Simulation summary

Formula  Space group  System  Method  Remark  Result
thermal (non-plasma) ALD of Cu on Cu(111): Cu(P(CH₃)₃)(acac) followed by SiH₄  -  doses: 10 Pa for 2 s then 100 Pa for 10 s, with 5 s purges, acac: acetylacetonate  a mean-field microkinetic model on r2SCAN+rVV10//rev-vdW-DF2 (worse than guessing on published processes)  this model missed its lab check; the model has no sink for the precursor's carbon, so any that stays limits growth; no growth of Cu, with solid SiO2 favoured; that may be false, as this functional puts deposition too far uphill; a gap in growth may be false, as a full layer can jam in the model  net growth per cycle of copper at a deposition temperature of 300 °C 0.00 atoms/nm²; net growth per cycle of copper at a deposition temperature of 400 °C 0.00 atoms/nm²
tantalum mononitride  P6̄2m  boron trapped by the tantalum vacancy, the lowest of the inequivalent Ta sites, B next to 2 N, including the vacancy's formation, B taken from B2H6 with release of H2, removed Ta referred to the pure element  r2SCAN  not checked against measurements  heat of solution without zero-point correction 4.36 eV; ZPE-corrected solution energy 4.03 eV
perovskite BaZrO3 with 1 Ba for Zr and 1 O vacancy in 8 formula units  -  lowest arrangement found, stress-free, space group P1, pseudocubic axes a ≤ b ≤ c, single domain at 0 K and fixed strain  LDA  the same calculation in r2SCAN+rVV10 missed its lab check; the cell is polar, so this may be a frozen ferroelectric's response  average static dielectric constant 37.5; ε_s along a 32.2; static relative permittivity along the b axis 38.5; static ε_r along c 41.8
an adlayer of atomic O on Al/Cu-terminated θ-CuAl2(101)  -  1.41 nm² cell  rev-vdW-DF2  the surface itself rearranges; at best metastable in rev-vdW-DF2; may be far too high, as forms that rebuild the surface were set aside; the thin slab's top layer has slid  eΦ at an adsorbate coverage of 14.9 per nm² 4.74 eV; mean Bader charge per adsorbate at 14.9 per nm² -1.67 e
wurtzite zinc(II) oxide  -  pair made of N at the O position and In at the Zn position, charge +1, spin 1/2, about C1 symmetry, nucleus: Zn with 3 O at 1.96 to 1.99 Å and 1 N at 1.98 Å, 1.98 Å from the atom with the most spin  DD-PBE0 on HSE06 geometries  -  ⁶⁷Zn quadrupolar coupling constant C_Q 8.54 MHz; Voronoi spin population of the atom 0.018 electrons
magnesia  Fm3̄m  C at the O position, net spin 1 μB at charge -1 and 0 μB at charge -2  HSE06  such values missed their lab check  Franck–Condon shift d_FC in charge state -1, from the geometry of charge state -2 1.15 eV; Huang-Rhys parameter for charge state -1, from the relaxed geometry of charge state -2 16; effective harmonic phonon energy of the q = -1 potential energy curve in the -1/-2 configuration coordinate diagram 64 meV; Franck–Condon shift d_FC in charge state -2, from the geometry of charge state -1 1.14 eV; Huang-Rhys parameter for charge state -2, from the relaxed geometry of charge state -1 16; effective harmonic phonon energy of the q = -2 potential energy curve in the -1/-2 configuration coordinate diagram 65 meV
bare Mo(110)  -  B atom (in B2H5; bonded to 3 H and B, and to 3 Mo of the surface) of the adsorbed product of the step B2H6 → H* + B2H5* (B2H6 dissociates at its B-H bond), coverage 0.89 per nm²  RPBE ΔSCF on r2SCAN+rVV10 geometries  its lab check passed, but had no case like this; the product may have lower forms  BE(B 1s) relative to the Fermi edge with single-line experimental calibration 189.84 eV
product complex of the gas-phase abstraction Rh(EtCp)(CO)2 + F → Rh(cyclo[C(CHCH3)CHCHCHCH])(CO)2 + HF  -  doublet  PBE0-D3(BJ)//ωB97X-D3(BJ)  not checked against measurements  enthalpy at 298 K with respect to the infinitely separated reactants -226.1 kJ mol⁻¹
bare germanium (001) surface with a 2×1 reconstruction  -  band of the twist of SiH2 bonded to C and Ge (mixed with the rock of CH3 bonded to Si; one mode per cell) at the reacting site after the step SiH3CH3(g) → SiH2CH3* + H* (at the two atoms of one dimer (bare Ge and bare Ge)), 2.6 nm² cell  PBEsol  not checked against measurements; the product may have lower forms; rough, from few k-points  total in-plane IR intensity per cell (both components added) 24 km/mol
a bilayer of α-In2Se3-type In2S3 (fourfold side down) on α-In2Se3-type In2S3 (fourfold side up) in AcBbA BcCaB stacking  -  at -4% biaxial strain, sites lettered from the bottom, anions in capitals  HSE06 on r2SCAN+rVV10 geometries  not checked against measurements; a layer's own planes slip at some shifts, so it may keep its form only by symmetry  absolute Γ-point VBM position (referenced to the vacuum above) -7.457 eV; projected weight of the highest-energy valence band state on layer 1 from the bottom 100 %; projected weight of the highest-energy valence band state on layer 2 from the bottom 0.00 %; vacuum-aligned CBM at the Gamma point (top-side vacuum reference) -5.620 eV; layer-projected weight of the conduction band minimum (CBM) on layer 1 from the bottom 49 %; layer-projected weight of the conduction band minimum (CBM) on layer 2 from the bottom 51 %
P on Si's site with added H near the interface of SiO2 on Si(001) (model 3)  -  7.7 Å into the Si from interface 1  r2SCAN  one site in one model; the passivant doesn't stay bonded at the defect; its depth differs with its charge; the same calculation in HSE06 missed its lab check  +2/0 CTL with respect to the VBM of Si 0.07 eV
SiON wet-etch step in which H₂PO₄⁻ cleaves the Si-N bond of the model cluster Si(OSiH₃)₃-NHSiH₃ in water  -  3 further explicit waters, etchant at 1 mol/L, associative path  r2SCAN-D4/SMD//B3LYP-D4  this method missed its lab check; ωB97M-V's Si-N barriers are far below those from measured etch rates  Gibbs free energy barrier at 25 °C (largest rise from the reactants or any preceding minimum) 54.3 kJ mol⁻¹; log10 k (Eyring, per bond, k in s⁻¹, 25 °C, 1 M etchant) 3.3
bare Co(0001)  -  surface Co atom (bonded to 9 Co, and to C of the adsorbate; 0.2 Å above the adsorbate-free surface's top heavy atom; one of 3 alike) beside intact adsorbed tricarbonyl(1,3-cyclohexadiene)ruthenium, coverage 1.19 per nm²  r2SCAN on r2SCAN+rVV10 geometries  -  initial-state Bader charge of Co (no core hole) 0.10 e; Co Bader charge (core-hole state, incl. hole charge) -0.01 e; local spin magnetic moment on Co in the ground state 1.58 μB; local spin magnetic moment on Co in the core-hole state 0.31 μB; highest minus lowest initial-state Co 2p3/2 core-level shift (CLS) among like atoms 0.14 eV
initially clean monoclinic WO₃(001) with 2.8 HF per nm² adsorbed  -  reaction HF(g) → HF(surface, split or whole), 1.08 nm² cell  rev-vdW-DF2//r2SCAN+rVV10  not checked against measurements  cumulative average reaction energy up to this coverage, starting from zero -0.84 eV; ΔE_r averaged over the coverage interval starting at 1.8 nm⁻² and ending at this coverage -0.78 eV
a-Ga-Zn-O (cation ratio Ga:Zn = 5:1)  -  O atom (neighbours Ga at 1.80 Å (which has 4 O), Ga at 1.82 Å (4 O), Zn at 1.97 Å (5 O)), defect-free, quenched sample 7, 1 eV broadening, energy scale calibrated to ZnO's measured peak  LAK with a full core hole on r2SCAN geometries  not checked against measurements; a learned potential made the glass  absolute height of the 1st of 3 peaks in the oxygen K-edge absorption spectrum 0.91 Mb; maximum cross-section σ_max of O K-edge absorption peak 2 of 3 0.90 Mb; O K-edge absorption cross section at the 3rd of 3 peaks 0.49 Mb
Ge dangling bond (backed by three Si) with added OH near the interface of SiO2 on relaxed Si0.75Ge0.25(001)  -  0.6 Å into the Si0.75Ge0.25 from interface 2  HSE06  one site in one model; the site was built around H, so may be tight; a lower structure may be missing; not checked against measurements  passivation reaction energy (negative if exothermic) exchanging atoms with O₂ molecules and H₂ molecules at a Fermi level at mid-gap of Si₀.₇₅Ge₀.₂₅ -3.06 eV; passivation energy ΔE_pass with H₂O as precursor and 1/2 H₂ as by-product (negative = exothermic), E_F at midgap of Si₀.₇₅Ge₀.₂₅ -0.44 eV
wurtzite gallium(III) nitride  P6₃mc  pair made of a missing N atom and Zn at the Ga position, charge +1, spin 1/2, about Cs symmetry, nucleus: Ga with 4 N at 1.93 to 2.00 Å, 5.28 Å from the atom with the most spin, mean of 2 alike  HSE06  this charge is never the stable one  ⁶⁹Ga quadrupole coupling constant 15.9 MHz; asymmetry parameter of the electric-field-gradient (EFG) tensor 0.35; Voronoi spin population of the atom 0.004 electrons; atomic s spin population ρ_s (PAW sphere) 0.001 electrons; N_p↑ − N_p↓ in the atom's PAW sphere 0.002 electrons; N_d↑ − N_d↓ in the atom's PAW sphere 0.001 electrons
diamond cubic Si  Fd-3m  Al on Si's site next to In on Si's site, net spin 0 μB at charge 0 and 1 μB at charge -1  HSE06  such values missed their lab check  Franck–Condon shift d_FC in charge state 0, from the geometry of charge state -1 0.19 eV; Huang-Rhys parameter for charge state 0, from the relaxed geometry of charge state -1 10; effective harmonic phonon energy of the q = 0 potential energy curve in the 0/-1 configuration coordinate diagram 20 meV; Franck–Condon shift d_FC in charge state -1, from the geometry of charge state 0 0.25 eV; Huang-Rhys parameter for charge state -1, from the relaxed geometry of charge state 0 9.8; effective harmonic phonon energy of the q = -1 potential energy curve in the 0/-1 configuration coordinate diagram 26 meV
HZO  Pc  Pt at the Hf position, polar orthorhombic phase, Hf and Zr in alternate (001) planes, charge +1, spin 1/2, about C1 symmetry, nucleus: Pt with 6 O at 1.92 to 2.06 Å, part of the defect, 1.92 Å from the atom with the most spin  r2SCAN on HSE06 geometries  transition-metal guests' couplings missed their lab check; the orbital term is left out, and may be large; in a test radical the isotropic part was over 25% off the all-electron value  ¹⁹⁵Pt dipolar hyperfine constant A_dip (A_∥ = A_iso + 2A_dip) -135 MHz
a-In-Zn-O (cation ratio In:Zn = 1:2)  -  O atom (bonded to 1 In and 3 Zn at 1.94 to 2.18 Å), defect-free, quenched sample 6  HSE06 on r2SCAN geometries  such values missed their lab check; a learned potential made the glass  nuclear quadrupole coupling constant C_Q of ¹⁷O 2.84 MHz
reaction Ir(C2H4)2(acac)* → Ir(C2H4)2* + acac* on Ir(211) precovered with 2.2 Si per nm²  -  1.82 nm² cell, acac: acetylacetonate  RPBE//rev-vdW-DF2  an adsorbed state may be short-lived  transition-state energy relative to the adsorbed reactant 0.29 eV
rhodium aluminide  Pm3̄m  vanadium diffusion via vacancies, on Rh's site, paired with a vacancy of Rh, rich limits set by the pure elements or spontaneous vacancies, ignoring other compounds  PBEsol on r2SCAN geometries  the same calculation in r2SCAN missed its lab check; an upper bound; diffusion in real samples may be far faster  Rh-rich activation energy for diffusion via equilibrium vacancies 5.43 eV; Al-rich activation energy for diffusion via equilibrium vacancies 3.49 eV
GaP (F-43m) with C on 6.25% of the P sites (1.5×10²¹ cm⁻³)  -  periodic array of neutral dopants, at the undoped r2SCAN lattice  r2SCAN  the same calculation in HSE06 missed its lab check  spin-orbit-induced change in the Drude effective mass of the dopant-free host with the same number of holes in rigid bands 3 %
hydroxylated α-Al₂O₃(0001), with 15.3 bridging OH per nm²  -  reaction O-Zr(NEtMe)3* + H2O → O-Zr(NEtMe)2(OH)* + HNEtMe (co-reactant's ligand exchange; following O-H* + Zr(NEtMe)4 → O-Zr(NEtMe)3* + HNEtMe; the grafted Zr is bonded to one O and two OH of the surface), 1.37 nm² cell  r2SCAN+rVV10  this method missed its lab check on barriers; a lower path may exist; the saddle covers only part of the step  transition-state energy above the adsorbed reactants 0.48 eV; TS energy relative to isolated reactants -0.21 eV; transition-state energy relative to the adsorbed products 0.57 eV
bare Ti(0001)  -  C atom (in C6H5CoO; bonded to H, 2 C and Co, and to Ti of the surface) of the adsorbed product of the step CoCp(CO)2 → Co(C5H5)(CO)* + CO*, coverage 0.84 per nm²  r2SCAN+rVV10  the product may have lower forms  C–H bond length 1.10 Å; shortest C–C bond length 1.43 Å; largest bonded C–C distance 1.44 Å; C–Co bond length 2.05 Å; C–Ti(surf) bond length 2.68 Å; vertical distance above the highest heavy atom of the adsorbate-free surface 2.7 Å
molybdenum mononitride  Pnma  Zn dissolved, rich limits set by the pure elements or spontaneous vacancies, ignoring other compounds  optB86b-vdW on r2SCAN geometries  not checked against measurements; the perfect host can distort, which makes this less sure; this route is in doubt  equilibrium interstitial diffusion activation energy Q in the Mo-rich limit, measured from its lowest-energy site 7.47 eV; equilibrium interstitial diffusion activation energy Q in the N-rich limit, measured from its lowest-energy site 8.54 eV
one additional N atom incorporated in an amorphous Ru₃₇Ta₃₇N₂₆ matrix  -  in one cell, at the highest saddle of the easiest endless path, with nearby atoms Ta 1.93, Ru 1.98, Ta 2.12 Å away, without zero-point energy  PBEsol on rescaled r2SCAN geometries  not checked against measurements; exchange with the host's own atoms wasn't searched, and may be easier; for H in metallic glasses such barriers are mostly above the measured ones; a learned potential made the glass  activation energy for permeation per atom relative to N₂ gas 0.84 eV; E_a for diffusion 2.38 eV
P-4m2 phase of Si₃Ge with thallium substituted for 6.25% of its germanium atoms (7.5×10²⁰ dopants per cm³)  -  ordered alloy, periodic array of neutral dopants, at the undoped r2SCAN lattice, no spin-orbit coupling  LAK on r2SCAN geometries  not checked against measurements  depth of the Fermi level below the VBM 0.239 eV; E_CBM − E_F 0.988 eV
wurtzite GaN co-doped with Be (25% of cation sites) and Si (25% of cation sites)  -  stress-free, one quasi-random Ga24Be12Si12N48 cell, lowest unconstrained path found for polarization reversal in 48 formula units  HSE06 on r2SCAN+rVV10 geometries  -  calculated bandgap energy (at the transition state) 3.90 eV
lead(II) selenide  Fm3̄m  (111) cleavage, with a stepped cut in a cell of 4.37 × 7.57 Å  r2SCAN+rVV10 on r2SCAN geometries  not checked against measurements; may depend on the slab's thickness  relaxed work of separation W_sep for the lowest-energy structure found with r2SCAN (both surfaces combined) 1.053 J m⁻²
sinoite (disilicon dinitride oxide)  -  interstitial S (Sᵢ) diffusion, path: the lowest for long-range travel along one line, charge -2  PBEsol  not checked against measurements  lowest eigenvalue of the saddle-point elastic dipole tensor relative to the orientation-averaged ground state (positive for lattice expansion) -7.3 eV; ΔP_2 (ΔP_1 ≤ ΔP_2 ≤ ΔP_3), principal values of the saddle-point elastic dipole minus the orientation-averaged ground-state dipole, positive = expansive 1.8 eV; highest principal value of the activation elastic dipole tensor (saddle point minus orientation-averaged ground state, positive for expansion) 5.1 eV
amorphous 1:3:2 indium-gallium-zinc oxide  -  O atom (bonded to 2 In and 2 Zn; 2.36 Å from the defect) at interstitial H (charge -1; as a hydroxyl; nearest metals Zn at 2.3 Å, Zn at 2.4 Å, Ga at 2.6 Å, In at 2.6 Å and In at 3.0 Å)  HSE06 on r2SCAN geometries  such values missed their lab check; a learned potential made the glass; metals trap two of the electrons, and in HSE06 such forms are almost never as stable as charge +1  nuclear quadrupole coupling constant C_Q of ¹⁷O -1.82 MHz